First-principles data

BaKrF8 (space group P422, #89) by r2SCAN+rVV10 => volume per atom 14.0 Å³/atom